Simulation summary

Task: estimate the MACE-MPA-0+D3(BJ) (machine-learned potential) result for Sn3ZrS3Se5 (space group #8).
Answer: lowest optical-branch frequency at the BZ center (negative for an imaginary mode) 22.68 cm⁻¹